Calculated properties

| formula | symmetry | system | functional | remark | isotropic hyperfine parameter a for ²⁷Al [MHz] | axial part b of the aluminum-27 hyperfine interaction (A∥ = A$_{iso}$ + 2b) [MHz] |
|---|---|---|---|---|---|---|
| wurtzite AlN | P63mc | C on N's site next to a vacancy of N, charge +3, spin 1/2, about Cs symmetry, nucleus: Al with 4 N at 1.88 to 1.92 Å, 4.82 Å from the atom with the most spin, mean of 2 alike | DD-PBE0 on HSE06 geometries | the isotropic part lacks core polarization | 5.17 | 1.62 |
| corundum (Al$_2$O$_3$) | - | native O interstitial (O$_{i}$), charge -1, spin 1/2, about C2 symmetry, nucleus: Al with 6 O at 1.82 to 2.02 Å, 3.95 Å from the atom with the most spin, mean of 2 alike | DD-PBE0 on HSE06 geometries | this charge is never the stable one; the isotropic part lacks core polarization | 7.69 | 0.96 |